Simulation summary

compound & symmetry & method & remark & result & experimental value \\
\hline
ThVB4 & Pbam, no. 55 & r2SCAN & - & highest magnetic moment on any atom 0.98 μB; magnetisation μ0M 0.00 T; absolute DOS spin polarization at EF 0.0 %; energy gain of the FM state over the most stable alternative spin configuration -67 meV per magnetic atom & - \\
cubic Laves phase NpIr2 & - & r2SCAN & - & highest magnetic moment on any atom 3.59 μB; magnetisation μ0M 0.77 T; absolute DOS spin polarization at EF 47 %; energy gain of the FM state over the most stable alternative spin configuration 19 meV per magnetic atom & ordered moment 0.6 μB (cubic Laves phase (MgCu2 type), for Np, neutron diffraction or Mössbauer) \\
Cs6LiPb8 & R-3, no. 148 & r²SCAN+rVV10 & - & highest magnetic moment on any atom 0.06 μB; magnetisation μ0M 0.01 T; absolute DOS spin polarization at EF 63 % & - \\
Mn2AgHg & Fm-3m, no. 225 & r2SCAN & - & highest magnetic moment on any atom 4.25 μB; magnetisation μ0M 0.00 T; absolute DOS spin polarization at EF 0.0 %; energy gain of the FM state over the most stable alternative spin configuration -39 meV per magnetic atom & - \\
YZrGe & I4/mmm & r2SCAN & - & highest magnetic moment on any atom 0.19 μB; magnetisation μ0M 0.12 T; absolute DOS spin polarization at EF 4 %; energy gain of the FM state over the most stable alternative spin configuration 11.8 meV per magnetic atom & - \\
Ti3Mo & Fm-3m, no. 225 & PBE & - & highest magnetic moment on any atom 0.84 μB; magnetisation μ0M 0.36 T; absolute DOS spin polarization at EF 11 %; energy gain of the FM state over the most stable alternative spin configuration 8 meV per magnetic atom & - \\
MnBr2 & I-42d, no. 122 & r²SCAN+U & - & highest magnetic moment on any atom 4.43 μB; magnetisation μ0M 0.00 T; energy gain of the FM state over the most stable alternative spin configuration -36 meV per magnetic atom & MnBr2 (trigonal, P-3m1): ordered moment 5 μB (for Mn, 1.35 K) \\
ThCoSi & I41md, no. 109 & r2SCAN & - & highest magnetic moment on any atom 0.77 μB; magnetisation μ0M 0.15 T; absolute DOS spin polarization at EF 2 %; energy gain of the FM state over the most stable alternative spin configuration 10 meV per magnetic atom & - \\
La3Ru4I & P-6m2, no. 187 & r²SCAN+rVV10 & - & highest magnetic moment on any atom 0.47 μB; magnetisation μ0M 0.00 T; absolute DOS spin polarization at EF 0.0 %; energy gain of the FM state over the most stable alternative spin configuration -7.8 meV per magnetic atom & - \\
shandite Rh3Sn2S2 & - & r2SCAN & the magnetic order is undecided & highest magnetic moment on any atom 0.15 μB; magnetisation μ0M 0.05 T; absolute DOS spin polarization at EF 5 %; energy gain of the FM state over the most stable alternative spin configuration 3 meV per magnetic atom & - \\
Sr3Mn4Hg2P6 & C2/m, no. 12 & r²SCAN+rVV10 & - & highest magnetic moment on any atom 3.89 μB; magnetisation μ0M 0.00 T; energy gain of the FM state over the most stable alternative spin configuration -308 meV per magnetic atom & - \\
CrN & P63/mmc, no. 194 & r2SCAN & - & highest magnetic moment on any atom 2.19 μB; magnetisation μ0M 0.00 T; energy gain of the FM state over the most stable alternative spin configuration -422 meV per magnetic atom & CrN (NaCl type): ordered moment 2.4 μB (for Cr, low temperature, neutron diffraction) \\